compound; space group; functional; Drude plasma energy ħΩ_p [eV]; Fermi-surface rms average of v_F [×10⁵ m/s]; product of resistivity and mean free path [×10⁻¹⁶ Ω m²]; smallest principal plasma frequency [eV]; maximum plasma frequency [eV]; ρλ product along the best axis [×10⁻¹⁶ Ω m²]
Sr2ZnTaO6; C2/m; r²SCAN; 2.13; 2.58; 32.3; 2.05; 2.20; 30.5
Al₅Cu₆La; Fddd; r²SCAN; 3.57; 6.04; 24.4; 3.23; 3.93; 19.7
TiZrCuS₄; Imma; r²SCAN; 2.26; 2.89; 29.6; 2.04; 2.39; 25.8
ZnPt₃Ti₂; C2/m; r²SCAN; 2.41; 2.92; 27.5; 2.11; 2.81; 18.5
NiPu2ZrS5; Cmc21; r²SCAN; 0.26; 1.00; 780; 0.12; 0.37; 435
Zn₃Ag₂; R3̄m; r²SCAN; 8.27; 12.5; 9.52; 8.06; 8.68; 9.38
AgPdCaSr; Amm2; r²SCAN; 4.11; 6.14; 19.7; 3.51; 4.73; 16.3
TiMoC2; R-3m; r²SCAN; 5.12; 5.69; 10.9; 4.31; 5.48; 9.48